Ti2Zr (space group P6/mmm), (0001) biaxial strain, ε = +1%
functional: r²SCAN
DOS within ~0.2 eV of EF: 0.934 states/eV per atom
average electron speed at the Fermi level: 2.376 10⁵ m/s
strain-induced change in total energy: 2.254 meV/atom
mean in-plane stress σ∥ (positive = tensile): 2.213 GPa

RuBiO3 (space group R3c)
functional: GGA-PBEsol
DOS within ~0.2 eV of EF: 0.622 states/eV per atom

AlAuOSe (space group Pmm2)
functional: PBE+D3(BJ)
remark: doubtful
DOS within ~0.2 eV of EF: 0.355 states/eV per atom

Mo3W4 (space group Fmm2), (001) biaxial strain, ε∥ = -1.5%, ε⊥ = 0
functional: GGA-PBE
DOS within ~0.2 eV of EF: 0.529 states/eV per atom

ZrCu2P2 (space group P-3m1)
functional: PBEsol+SOC
DOS within ~0.2 eV of EF: 0.144 states/eV per atom

CrAgSeTe (space group R3m), (0001) biaxial strain, ε = +1.5%
functional: optB88-vdW
DOS within ~0.2 eV of EF: 0.480 states/eV per atom
average electron speed at the Fermi level: 3.305 10⁵ m/s
spin polarization near EF: 99.35 %
largest single-site spin moment (m_max): 3.188 μB
strain-induced change in total energy: 2.472 meV/atom
mean in-plane stress σ∥ (positive = tensile): 0.958 GPa

NiCuAl4 (space group P4/mmm), on the lattice of AgCuAl4
functional: LDA
DOS within ~0.2 eV of EF: 0.390 states/eV per atom

NiAgRu6 (space group P-6m2)
functional: LDA
DOS within ~0.2 eV of EF: 1.529 states/eV per atom

TlZr2C MAX phase
functional: r²SCAN
DOS within ~0.2 eV of EF: 0.268 states/eV per atom

Ni3CoSi4 (space group Pm), (100) biaxial strain, ε∥ = +3%, ε⊥ = 0
functional: GGA-PBEsol
DOS within ~0.2 eV of EF: 0.296 states/eV per atom
strain-induced change in total energy: 24.64 meV/atom
mean in-plane stress σ∥ (positive = tensile): 10.47 GPa

Cd2Ta3 (space group P4/mbm)
functional: GGA-PBEsol
DOS within ~0.2 eV of EF: 0.798 states/eV per atom

AuAg3In4 (space group P3m1)
functional: GGA-PBE
DOS within ~0.2 eV of EF: 0.316 states/eV per atom